DFT results

When a Ga atom (neighbours O at 1.84, 1.87 and 1.94 Å; H at 1.61 Å; nearest metal Ga at 2.96 Å; 1.61 Å from the defect) at an O vacancy holding one H (charge +1; as H on metal; the missing O was bonded to 1 In and 2 Ga; nearest metals Ga at 1.7 Å, In at 2.0 Å, Ga at 2.8 Å, Ga at 2.9 Å and Ga at 3.3 Å) in amorphous 2:3:1 indium-gallium-zinc oxide is calculated with r2SCAN meta-GGA (remark: such values missed their lab check; a learned potential made the glass; the sign means little, as η is near 1), the NQCC C_Q for Ga-71 is -14.6 MHz and the electric-field-gradient (EFG) asymmetry η is 0.98.
When a Ga atom (bonded to 4 O; 2.55 Å from the defect) at interstitial H (charge -1; as H on metal; nearest metals Ga at 1.6 Å, Ga at 1.8 Å, Ga at 2.6 Å, Zn at 2.7 Å and Zn at 3.4 Å) in low-density a-InGaZnO4 model with ρ = 5.24 g·cm⁻³ is calculated with r2SCAN meta-GGA (remark: such values missed their lab check; a learned potential made the glass; usually not the lowest form at this charge; the sign means little, as η is near 1), the NQCC C_Q for Ga-71 is 6.1 MHz and the electric-field-gradient (EFG) asymmetry η is 0.92.
We ran r2SCAN meta-GGA on a Ga atom (bonded to 5 O; 3.85 Å from the defect) at an O vacancy (charge 0; the missing O was bonded to 3 Ga; nearest metals Ga at 1.7 Å, Ga at 1.9 Å, Ga at 3.1 Å, Ga at 3.2 Å and Ga at 3.7 Å) in amorphous form of Ga2O3 (remark: such values missed their lab check; a learned potential made the glass; includes a lasting rearrangement of the glass) and found that its NQCC C_Q for Ga-71 is 9.2 MHz and its electric-field-gradient (EFG) asymmetry η is 0.78.
We ran LAK on r2SCAN geometries on a Ga atom (bonded to 4 O; 3.14 Å from the defect) at an O vacancy holding two H (charge +2; as one H on metal and a hydroxyl; the missing O was bonded to 1 In and 3 Zn; nearest metals Zn at 1.9 Å, Zn at 2.0 Å, Zn at 2.4 Å, In at 2.6 Å and Ga at 3.1 Å) in amorphous 1:1:4 indium-gallium-zinc oxide (remark: such values missed their lab check; a learned potential made the glass) and found that its NQCC C_Q for Ga-71 is 10.3 MHz.
We ran LAK on r2SCAN geometries on a Ga atom (bonded to 4 O; 4.00 Å from the defect) at an O vacancy (charge 0; the missing O was bonded to 3 Ga; nearest metals Ga at 1.4 Å, Ga at 1.6 Å, Ga at 2.3 Å, Ga at 3.4 Å and Zn at 3.4 Å) in a-GaZnO (Ga:Zn = 2:1) (remark: such values missed their lab check; a learned potential made the glass) and found that its NQCC C_Q for Ga-71 is -9.4 MHz.
We ran r2SCAN meta-GGA on a Ga atom (bonded to 4 O; 3.24 Å from the defect) at an O vacancy holding one H (charge -1; as H on metal; the missing O was bonded to 2 Ga and 1 Zn; nearest metals Zn at 1.6 Å, Ga at 1.8 Å, Zn at 3.0 Å, Ga at 3.2 Å and Zn at 3.3 Å) in a-GaZnO (Ga:Zn = 1:2) (remark: such values missed their lab check; a learned potential made the glass; metals trap two of the electrons, and in HSE06 such forms are almost never as stable as charge +1) and found that its NQCC C_Q for Ga-71 is 23.5 MHz and its electric-field-gradient (EFG) asymmetry η is 0.14.
When a Ga atom (bonded to 4 O; to 5 O without the defect; 2.42 Å from the defect) at an O vacancy holding one H (charge -1; as H on metal; the missing O was bonded to 1 In and 3 Ga; nearest metals Ga at 1.8 Å, Ga at 2.2 Å, In at 2.2 Å, Ga at 2.4 Å and Ga at 3.0 Å) in amorphous In-Ga-Zn oxide (In:Ga:Zn = 1:3:2) is calculated with HSE06 on r2SCAN geometries (remark: such values missed their lab check; a learned potential made the glass; metals trap two of the electrons, and in HSE06 such forms are almost never as stable as charge +1; includes a lasting rearrangement of the glass; the sign means little, as η is near 1), the NQCC C_Q for Ga-71 is 14.6 MHz.
We ran LAK on r2SCAN geometries on a Ga atom (bonded to 4 O; 2.89 Å from the defect) at interstitial H (charge +1; as a hydroxyl; nearest metals Zn at 2.4 Å, In at 2.6 Å, In at 2.7 Å, Zn at 2.8 Å and Ga at 2.9 Å) in amorphous 2:2:1 indium-gallium-zinc oxide (remark: such values missed their lab check; a learned potential made the glass) and found that its NQCC C_Q for Ga-71 is 20.7 MHz.
When a Ga atom (bonded to 4 O at 1.80 to 1.89 Å) in amorphous In-Ga-Zn oxide (In:Ga:Zn = 3:1:2) (defect-free, quenched sample 7) is calculated with HSE06 on r2SCAN geometries (remark: such values missed their lab check; a learned potential made the glass), the NQCC C_Q for Ga-71 is 5.7 MHz.
When a Ga atom (bonded to 5 O; 3.60 Å from the defect) at interstitial H (charge -1; as H on metal; nearest metals In at 1.8 Å, In at 2.1 Å, Zn at 2.2 Å, Zn at 2.8 Å and Ga at 3.0 Å) in amorphous 4:1:1 indium-gallium-zinc oxide is calculated with HSE06 on r2SCAN geometries (remark: such values missed their lab check; a learned potential made the glass; the structure isn't a minimum in HSE06; usually not the lowest form at this charge), the NQCC C_Q for Ga-71 is -11.7 MHz.
We ran HSE06 on r2SCAN geometries on a Ga atom (bonded to 4 O at 1.83 to 1.88 Å) in a-InGaO (In:Ga = 1:1) (sample 3, generated by quenching, no defect introduced) (remark: such values missed their lab check; a learned potential made the glass) and found that its NQCC C_Q for Ga-71 is 6.8 MHz.
We ran r2SCAN meta-GGA on a Ga atom (bonded to 5 O; to 4 O without the defect; 3.78 Å from the defect) at an O vacancy (charge 0; the missing O was bonded to 1 Ga and 3 Zn; nearest metals Zn at 1.5 Å, Ga at 1.7 Å, Zn at 1.8 Å, Zn at 2.5 Å and Ga at 3.3 Å) in a-GaZnO (Ga:Zn = 1:1) (remark: such values missed their lab check; a learned potential made the glass) and found that its NQCC C_Q for Ga-71 is -26.4 MHz and its electric-field-gradient (EFG) asymmetry η is 0.56.
We ran r2SCAN meta-GGA on a Ga atom (bonded to 4 O at 1.83 to 1.88 Å) (the higher in coupling of 2 such) in a-InGaO (In:Ga = 1:5) (sample 1, generated by quenching, no defect introduced) (remark: such values missed their lab check; a learned potential made the glass) and found that its NQCC C_Q for Ga-71 is 22.6 MHz and its electric-field-gradient (EFG) asymmetry η is 0.24.
We ran LAK on r2SCAN geometries on a Ga atom (bonded to 4 O; to 5 O without the defect; 2.23 Å from the defect) at an O vacancy holding two H (charge +2; as one H on metal and a hydroxyl; the missing O was bonded to 2 In and 2 Ga; nearest metals Ga at 2.0 Å, In at 2.2 Å, Ga at 2.2 Å, In at 2.7 Å and Ga at 3.4 Å) in amorphous In-Ga oxide (In:Ga = 3:1) (remark: such values missed their lab check; a learned potential made the glass) and found that its NQCC C_Q for Ga-71 is 36.3 MHz.
When a Ga atom (bonded to 5 O at 1.83 to 2.00 Å) in a-InGaO (In:Ga = 1:2) (sample 1, generated by quenching, no defect introduced) is calculated with HSE06 on r2SCAN geometries (remark: such values missed their lab check; a learned potential made the glass), the NQCC C_Q for Ga-71 is -18.4 MHz.
We ran LAK on r2SCAN geometries on a Ga atom (bonded to 4 O; 2.81 Å from the defect) at an O vacancy holding two H (charge +2; as one H on metal and a hydroxyl; the missing O was bonded to 3 Ga; nearest metals Ga at 1.8 Å, Ga at 2.4 Å, Ga at 2.8 Å, Ga at 2.9 Å and Ga at 3.1 Å) in amorphous 1:4:1 indium-gallium-zinc oxide (remark: such values missed their lab check; a learned potential made the glass) and found that its NQCC C_Q for Ga-71 is 19.0 MHz.
When a Ga atom (neighbours O at 1.88, 1.88 and 1.90 Å; H at 1.57 Å; nearest metal In at 2.98 Å; 1.57 Å from the defect) at an O vacancy holding one H (charge +1; as H on metal; the missing O was bonded to 3 In and 1 Ga; nearest metals Ga at 1.8 Å, In at 2.4 Å, In at 2.5 Å, In at 2.5 Å and Ga at 3.6 Å) in amorphous 2:1:2 indium-gallium-zinc oxide is calculated with HSE06 on r2SCAN geometries (remark: such values missed their lab check; a learned potential made the glass), the NQCC C_Q for Ga-71 is -17.5 MHz and the electric-field-gradient (EFG) asymmetry η is 0.48.
We ran r2SCAN meta-GGA on a Ga atom (bonded to 4 O; 3.90 Å from the defect) at an O vacancy holding one H (charge -1; as H on metal; the missing O was bonded to 1 In, 1 Ga and 1 Zn; nearest metals Zn at 1.9 Å, In at 2.2 Å, Ga at 2.4 Å, Ga at 3.0 Å and Ga at 3.4 Å) in amorphous 2:1:1 indium-gallium-zinc oxide (remark: such values missed their lab check; a learned potential made the glass; metals trap two of the electrons, and in HSE06 such forms are almost never as stable as charge +1; includes a lasting rearrangement of the glass) and found that its NQCC C_Q for Ga-71 is 22.0 MHz and its electric-field-gradient (EFG) asymmetry η is 0.83.
We ran HSE06 on r2SCAN geometries on a Ga atom (bonded to 4 O at 1.79 to 1.92 Å) in a-GaZnO (Ga:Zn = 5:1) (sample 2, generated by quenching, no defect introduced) (remark: such values missed their lab check; a learned potential made the glass) and found that its NQCC C_Q for Ga-71 is 24.6 MHz.
We ran HSE06 on r2SCAN geometries on a Ga atom (bonded to 4 O; 2.23 Å from the defect) at an O vacancy (charge +2; the missing O was bonded to 2 Ga and 1 Zn; nearest metals Zn at 1.9 Å, Ga at 2.2 Å, Zn at 2.5 Å, Zn at 2.6 Å and Ga at 2.9 Å) in amorphous In-Ga-Zn oxide (In:Ga:Zn = 1:1:2) (remark: such values missed their lab check; a learned potential made the glass; includes a lasting rearrangement of the glass) and found that its NQCC C_Q for Ga-71 is 30.8 MHz.
We ran r2SCAN with semicore states on a Ga atom (bonded to 4 O at 1.83 to 1.86 Å) in amorphous In-Ga-Zn oxide (In:Ga:Zn = 1:3:6) (defect-free, quenched sample 4) (remark: such values missed their lab check; a learned potential made the glass) and found that its NQCC C_Q for Ga-71 is 20.0 MHz.
We ran r2SCAN with semicore states on a Ga atom (bonded to 4 O at 1.85 to 1.89 Å) in amorphous 3:1:1 indium-gallium-zinc oxide (sample 4, generated by quenching, no defect introduced) (remark: such values missed their lab check; a learned potential made the glass) and found that its NQCC C_Q for Ga-71 is 29.9 MHz.
We ran LAK on r2SCAN geometries on a Ga atom (bonded to 4 O; to 5 O without the defect; 2.72 Å from the defect) at interstitial H (charge -1; as a hydroxyl; nearest metals Ga at 2.3 Å, In at 2.6 Å, Ga at 2.7 Å, In at 3.0 Å and Ga at 3.5 Å) in amorphous In-Ga oxide (In:Ga = 2:1) (remark: such values missed their lab check; a learned potential made the glass; it may ionize in a larger cell; metals trap two of the electrons, and in HSE06 such forms are almost never as stable as charge +1; includes a lasting rearrangement of the glass) and found that its NQCC C_Q for Ga-71 is -14.8 MHz.
We ran r2SCAN meta-GGA on a Ga atom (bonded to 4 O; 3.27 Å from the defect) at interstitial H (charge -1; as H on metal; nearest metals Zn at 1.7 Å, Zn at 2.0 Å, Zn at 2.2 Å, Zn at 3.0 Å and Ga at 3.2 Å) in a-GaZnO (Ga:Zn = 1:5) (remark: such values missed their lab check; a learned potential made the glass; usually not the lowest form at this charge) and found that its NQCC C_Q for Ga-71 is 16.0 MHz and its electric-field-gradient (EFG) asymmetry η is 0.25.